Compound & Space group & Case & Functional & N(E) within ~0.2 eV of E_F [states/eV per atom] \\
\hline
TiCo3Al5 & Imm2, No. 44 & in the unit cell of TiPt3Al5 & DFT-PBEsol & 0.853 \\